Calculated properties

Formula	Symmetry	Case	Functional	Remark	Result
NbMoN2	P-3m1	-	LDA	-	density of states N(E) averaged over approximately EF ± 0.2 eV 0.374 states/eV per atom; avg. Fermi velocity vF 6.297 10⁵ m/s
WPCl	P-6m2	at 1 GPa	PBE+D3(BJ)	-	volume 16.6 Å^3/atom
orthorhombic Ni2GeNb	Pmmn	-	MACE-MPA-0 (machine-learned potential)	-	Hill-averaged shear modulus GH 61.44 GPa; E_VRH 165.9 GPa
rhombohedral BaSiN2	R3m	-	PBE+D3(BJ)	-	density 5.107 g/cm3; avg. NN distance rNN 1.935 Å; a 3.289 Å; unit cell dimension c 20.14 Å; avg. NN distance at the Ba site (3 neighbors) 2.427 Å
InGaAlN3	P3m1	-	PET-OMat-S (machine-learned potential)	-	elastic constant C44 72.23 GPa
SnSi9	Cm	-	GGA-PBE	-	enthalpy of formation 0.05 eV atom⁻¹
orthorhombic Mg3HgF8 (magnesium mercury fluoride)	Pmmm	-	HSE06@PBE	-	theoretical lowest direct band-gap energy E_dir 5.142 eV
monoclinic Ni4GeSi3	Pm	-	r²SCAN	doubtful: it includes the strain energy of another functional's geometry	enthalpy of formation -0.42 eV atom⁻¹